Simulation summary

Calculations on Cs2Ca2H2Cl3F [Cmcm] with LDA (remark: doubtful: it includes the strain energy of another functional's geometry) yield an energy relative to the Fmmm order of 0.342 meV/atom. With WC, we obtain for orthorhombic K2TeI2Br2 [#59] (remark: doubtful: it includes the strain energy of another functional's geometry) an energy relative to the Fmmm order of 3.871 meV/atom.